DFT results

Mo_4 on low-temperature (α) cristobalite SiO2(101), 4.9 Cl·nm⁻² (most stable cluster geometry obtained, surface reaction not included) was studied in rev-vdW-DF2 (remark: the same calculation in r2SCAN+rVV10 missed its lab check; a much lower form may have been missed; rests on an intact structure that is metastable against reacting with the surface; a cluster changed between flat and heaped in this method; the flat form may be barely stable, or a saddle), where its energy gain per atom on clustering of isolated adatoms (positive if clustering is favourable) equals 3.12 eV, its dissociation energy for loss of one atom as an isolated adatom equals 5.45 eV, its formation energy per metal atom (reference: bulk metal) equals 3.40 eV, its energy released per atom on forming the adsorbed cluster from free gas-phase atoms (positive if exothermic) equals 3.35 eV and its fragmentation energy into adsorbed clusters of 2 and 2 atoms equals 3.86 eV.

Within B2GP-PLYP-D3(BJ)//ωB97X-D3(BJ), the ionizing electron collision that splits a free SiS molecule to give S + Si⁺ + 2e (remark: not checked against measurements) is found to have a thermodynamic threshold (T = 0 K) of 14.18 eV.

An O atom (bonded to 3 Al at 1.77 to 1.80 Å; 4.7 Å from the defect's centre; 3.4 Å into the amorphous Al2O3 from the interface) at an O vacancy (charge 0; 5.2 Å into the amorphous Al2O3 from the interface) in a stack of amorphous ZrO2 film on amorphous Al2O3 was studied in HSE06 hybrid DFT (remark: one small model of the interface), where its IAO partial charge on O in the ground state equals -0.91 e.

Within scalar-relativistic MP2, a pair of neutral Zr and Tc atoms in vacuum (lowest state found, referenced to the free atoms) (remark: not checked against measurements; less sure, as one determinant describes the pair poorly; far from CCSD(T), as second order isn't enough) is found to have an energy relative to the separated atoms at R = 1.5 Å of 4.713 eV, an energy relative to the separated atoms at R = 1.6 Å of -1.596 eV, an energy relative to the separated atoms at R = 1.8 Å of -7.001 eV and an energy relative to the separated atoms at R = 2 Å of -5.962 eV.

Within r²SCAN-D4/SMD//B3LYP-D4, Si-H cleavage by H2O(l) in SiHF2-H (competing associative path, not the lowest found, 3 extra explicit waters, pure water) (remark: this method missed its lab check; rough, as a constrained structure stands in for a saddle) is found to have a Gibbs energy of activation at 25 °C taken as the largest increase from the reactants or any preceding minimum of 44.5 kJ mol⁻¹.

Fe at an interstitial site in α-Al2O3 (R-3c, No. 167) (spin-1/2 center with charge -1 and roughly C1 symmetry) was studied in DD-PBE0 on HSE06 geometries (remark: this charge is never the stable one), where its N↑ − N↓ summed over all Al atoms equals -0.21 electrons, its N↑ − N↓ summed over all Fe atoms equals 1.29 electrons and its N↑ − N↓ summed over all O atoms equals -0.08 electrons.

the gas-phase reaction CaCp2 + H2O → CaCp(OH) + CpH was studied in transition-state theory on r²SCAN-D4//PBE0-D3(BJ) (remark: not checked against measurements; the saddle lies below the separated products; the barrier from the reactants' complex may be much higher), where its log10 of the effective first-order rate constant in s⁻¹ for 100 Pa of coreactant at 200 °C equals 1.2, its log10 of the effective first-order rate constant in s⁻¹ for 100 Pa of coreactant at 300 °C equals 2.4 and its log10 of the effective first-order rate constant in s⁻¹ for 100 Pa of coreactant at 400 °C equals 2.9.

the gas-phase dissociation ZnMe(GeH3)⁺ → ZnMe⁺ + GeH3 was studied in ωB97M-V//ωB97X-D3(BJ) (remark: not checked against measurements), where its 0 K dissociation energy equals 1.56 eV.

Within r²SCAN+rVV10//rev-vdW-DF2, solid Zn(C9H16NO)2 (C9H16NO has SMILES CCCCN=C(C)C=C(C)[O-]) (molecular crystal, space group P-1, Z = 2 in the primitive cell) (remark: the same calculation in rev-vdW-DF2 missed its lab check on differences between like compounds) is found to have an energy of sublimation in the static-lattice approximation of 153.2 kJ mol⁻¹ and a molar enthalpy of sublimation at T = 298 K of 149.1 kJ mol⁻¹.

the gas-phase dissociative ionization e⁻ + GeCl2(OMe2) → GeCl2⁺ + Me2O + 2 e⁻ was studied in B2GP-PLYP-D3(BJ)//ωB97X-D3(BJ) (remark: not checked against measurements), where its thermodynamic threshold (T = 0 K) equals 10.80 eV.

An O atom (of a hydroxyl; neighbours Zn at 1.98 Å (which has 4 O), In at 2.06 Å (5 O); H at 0.985 Å; 0.99 Å from the defect) at interstitial H (charge +1; as a hydroxyl; nearest metals Zn at 2.3 Å, Ga at 2.5 Å, Zn at 2.5 Å, In at 2.6 Å and Zn at 2.9 Å) in amorphous indium gallium zinc oxide with an atomic ratio of In:Ga:Zn = 1:1:4 was studied in r²SCAN with a full core hole (remark: such values missed their lab check; a learned potential made the glass; includes a lasting rearrangement of the glass), where its ΔE_onset (O K-edge XAS, relative to the same atom without the defect) equals 1.53 eV and its shift in the center of gravity of the O K-edge absorption relative to the same atom without the defect equals 1.16 eV.

Within rev-vdW-DF2, the splitting of AlH2(CH3)* into AlH2* and CH3* on the RuAl(100) surface with aluminum as the outermost layer (remark: this method puts whole depositions too far uphill) is found to have a ΔE_rxn (species adsorbed separately) of 0.46 eV.

gas-phase In(SH)2 fragmentation yielding In(SH) and SH was studied in r²SCAN-D4//ωB97X-D3(BJ) (remark: not checked against measurements), where its energy required to break the bond at T = 0 K equals 1.54 eV.

F at an interstitial site in Al2Pt (Fm-3m, No. 225) (ground-state configuration, F adjacent to 2 Al and 1 Pt, F2 gas as the F reservoir) was studied in PBEsol on rescaled r²SCAN geometries (remark: not checked against measurements; a lower, broken-up form of the interstitial isn't counted), where its E_sol (no ZPE) equals -1.47 eV and its dissolution energy with r2SCAN zero-point correction equals -1.45 eV.

SiHMe3 adsorbed on Si(100)-(2×1), with one OH and one H on each dimer, and every OH on the same side of the row (intact molecule, surface coverage 0.85 nm^-2) was studied in r²SCAN+rVV10, where its E_def,surf equals 0.03 eV, its adsorbate deformation energy equals 0.01 eV, its E_int between the deformed adsorbate and surface equals -0.41 eV and its nonlocal correlation contribution to the adsorption energy (dispersion) equals -0.24 eV.

Cu at an interstitial site in zinc-blende InP (F-43m, No. 216) (q = +1, no scattering by free electrons or holes) was studied in r²SCAN + T-matrix and Boltzmann transport (remark: this method missed its lab check on dopants that give free carriers; the defect's scattering is probably a little low; rough, as an atom is too loosely held to be harmonic), where its defect concentration giving ΔκL/κL,0 = −10% at 300 K equals 1.9e+18 cm⁻³ and its defect concentration giving ΔκL/κL,0 = −50% at 300 K equals 4.7e+19 cm⁻³.

Within RPBE, one Pt atom adsorbed on two epitaxial Pt monolayers constrained to the in-plane lattice of their Ru(0001) substrate (remark: the same calculation in r2SCAN+rVV10 missed its lab check on metal adatoms; the added element's arrangement is assumed) is found to have an adatom adsorption energy, E_ads = E(slab+atom) − E(slab) − E(atom) of -3.665 eV.

Within r²SCAN + spin-orbit coupling + Boltzmann transport with a constant mean free path, BaMg2Si2 (I4/mmm) (r2SCAN structure) (remark: the same calculation in r2SCAN missed its lab check) is found to have a Hall carrier concentration nH at 295 K (from the magnitude of the mean RH) of 0.727 ×10²² cm⁻³ and a Hall mobility μH at 295 K per nanometer of mean free path of 1.32 cm²/(V s).

Within HSE06 on r²SCAN geometries, an O atom (bonded to 2 Ga at 1.77 to 1.78 Å) in amorphous indium gallium zinc oxide with an atomic ratio of In:Ga:Zn = 2:3:1 (defect-free quenched configuration #1) (remark: such values missed their lab check; a learned potential made the glass) is found to have a ¹⁷O C_Q of -5.32 MHz.

Co3/Ta(110) (most stable cluster geometry obtained, surface reaction not included) was studied in RPBE (remark: the same calculation in r2SCAN+rVV10 missed its lab check), where its energy gain per atom on clustering of isolated adatoms (positive if clustering is favourable) equals -0.08 eV, its dissociation energy for loss of one atom as an isolated adatom equals -0.14 eV, its formation energy per metal atom (reference: bulk metal) equals 0.06 eV and its energy released per atom on forming the adsorbed cluster from free gas-phase atoms (positive if exothermic) equals 4.29 eV.

Within transition-state theory on PBE0-D3(BJ), the gas-phase reaction Ge(NEt2)4 + NH3 → Ge(NH2)(NEt2)3 + HNEt2 (remark: not checked against measurements; the barrier from the reactants' complex may be much higher) is found to have a log10 of the effective first-order rate constant in s⁻¹ for 100 Pa of coreactant at 200 °C of -13.8, a log10 of the effective first-order rate constant in s⁻¹ for 100 Pa of coreactant at 300 °C of -11.1 and a log10 of the effective first-order rate constant in s⁻¹ for 100 Pa of coreactant at 400 °C of -9.1.

Within HSE06 ΔSCF, a Si atom (bonded to 4 O at 1.60 to 1.62 Å; 6.4 Å into the amorphous SiO2 from the interface) in a stack of non-crystalline SiO2 on the (010) plane of beta-phase Ga2O3 (remark: atoms' shifts narrowly missed their lab check; one small model of the interface; the frozen core made Si's shifts 12% too large in test molecules) is found to have a Si 2p BE shift (reference: mean peak position inside the amorphous SiO2 film) of -0.01 eV.

Within harmonic transition-state theory on r²SCAN+rVV10//rev-vdW-DF2, the reaction Mo(N(CH3)2)3N* → Mo(N(CH3)2)3* + N* on Mo/N-terminated β-Mo2N(001) (remark: the same calculation in rev-vdW-DF2 missed its lab check on barriers; no saddle, as the path falls straight to the products) is found to have a log10 of the forward rate constant in s⁻¹ at 200 °C of 2.8, a log10 of the forward rate constant in s⁻¹ at 300 °C of 4.5, a log10 of the forward rate constant in s⁻¹ at 400 °C of 5.7 and a lg(k_rev/s⁻¹) at 300 °C, site-normalised, unit coverages of 4.7.

An O atom (neighbours Ga at 1.85 Å (which has 4 O), Ga at 1.88 Å (5 O), Ga at 2.12 Å (6 O); 2.18 Å from the defect) at an O vacancy (charge +1; the missing O was bonded to 4 Ga; nearest metals Ga at 1.7 Å, Ga at 2.1 Å, Ga at 2.2 Å, Ga at 2.3 Å and Ga at 3.3 Å) in amorphous Ga2O3 was studied in r2SCAN meta-GGA (remark: a learned potential made the glass; this form is never the stable one in HSE06), where its site-projected s spin magnetisation (PAW sphere) equals 0.008 electrons and its l = 1 projected spin population in the atom's PAW augmentation sphere equals 0.059 electrons.

Within r²SCAN+rVV10, pseudomorphic Pd on Rh(110) (1 monolayer) (remark: the slab's magnetism may be an artefact) is found to have a work function of 4.75 eV, a shortest bond from the contact layer to a substrate Rh atom of 2.68 Å, a net atomic charge from Bader analysis, per first-layer atom of -0.08 e, a size of the outermost atomic layer's Hirshfeld spin moment, per atom of 0.06 μ_B and a d-band center (εd) of the topmost layer relative to EF of -2.14 eV.

The reaction HfCl4 → HfCl3* + Cl* at a full inhibitor layer of ethanol (bound by EtOH → C2H5O* + ½ H2; 4.2 per nm²), less one molecule per cell, on Pt (111), bare (in-plane cell area 1.67 nm², pressure of the gas 10 Pa) was studied in transition-state theory on optB88-vdW//r²SCAN+rVV10 (remark: not checked against measurements; a lower path may exist; from a constrained structure, not a true saddle; the inhibitors move aside, over an unknown barrier; with estimated vibrations), where its Arrhenius activation energy referenced to the adsorbed state at 250 °C equals 0.84 eV, its log10 k_fwd (k_fwd in s⁻¹, adsorbed reactant) at 250 °C equals 5.0, its log10(k_−1/s⁻¹) for the reverse step at 250 °C equals 11.8 and its log10 of the forward rate per site in s⁻¹ at 250 °C, ignoring the reverse reaction equals 4.1.

F occupying the oxygen site in amorphous 1:2:1 In-Ga-Zn oxide (charge state +1, fluoride ion, bond lengths F–Ga 1.92 Å and F–Zn 2.43 Å) was studied in r2SCAN meta-GGA (remark: a learned potential made the glass), where its highest harmonic vibrational frequency of the defect atoms (host fixed) equals 378 cm-1 and its Bader effective charge of that F equals -0.81 e.

Within r²SCAN+rVV10//rev-vdW-DF2, the reaction 2 Ni(Me-amd)2(g) + SiH3Cl(g) → Ni2Si(s) + 3 HMe-amd(g) + CH3NCCH2(g) + HCN(g) + H2(g) + HCl(g) (HMe-amd: N,N'-dimethylacetamidine, Me-amd: N,N'-dimethylacetamidinate) (remark: this method missed its lab check, putting depositions too far uphill) is found to have an electronic energy of reaction of 0.33 eV, a Gibbs reaction energy at 200 °C, all gases at 1 bar each of -2.66 eV, a Gibbs reaction energy at 300 °C, all gases at 1 bar each of -3.24 eV and a Gibbs reaction energy at 400 °C, all gases at 1 bar each of -3.82 eV.

Mg solute substituting for Pd at the edge dislocation with Burgers vector 1/2⟨110⟩ in Pd (Fm-3m, No. 225) (slip vector 1/2⟨110⟩ on (111), line sense along ⟨112⟩, one defect per 9.5 Å of dislocation length) was studied in RPBE on PBEsol geometries (remark: the same calculation in r2SCAN missed its lab check), where its binding energy to the dislocation (positive = attractive) equals 0.08 eV.

Within r2SCAN meta-GGA, an extra gallium atom in H-free silicon oxycarbide glass containing 9% C (q = 0, average of the lowest-energy sites of the cells) (remark: not checked against measurements; the glass is a bond-switching model) is found to have an insertion energy relative to bulk Ga of 1.51 eV and an E_sol vs. isolated Ga atom of -1.33 eV.

Within HISS + transition-state theory with a kT/h prefactor, an O vacancy near the interface of HfO2/SiO2 on Si(001) (0.1 Å into the amorphous HfO2 from interface 2, the first interface of SiO2 with HfO2, total charge +1, reaction: H in the O vacancy → the vacancy + H on a nearby anion) (remark: one path at one site in one model; not checked against measurements) is found to have a log10 of the forward rate constant (s⁻¹) from the ZPE-corrected barrier at 125 °C of -13.1 and a log10 of the forward rate constant (s⁻¹) from the ZPE-corrected barrier at 400 °C of -2.3.

Pd at an interstitial site in ferroelectric orthorhombic HfO2 (at the chemical-potential limit giving the lowest formation energy, Δμ(Pd) = 0 eV (elemental reference)) was studied in r²SCAN with HSE06 band edges (remark: a lower state may be missing; not checked against measurements), where its defect formation energy ΔHD,q (q = +3, EF = EV) equals -0.82 eV, its defect formation energy ΔHD,q (q = +2, EF = EV) equals 0.30 eV, its defect formation energy ΔHD,q (q = +1, EF = EV) equals 2.77 eV, its defect formation energy ΔHD,q (q = 0, EF = EV) equals 5.56 eV, its defect formation energy ΔHD,q (q = -1, EF = EV) equals 10.42 eV and its defect formation energy ΔHD,q (q = -2, EF = EV) equals 14.87 eV.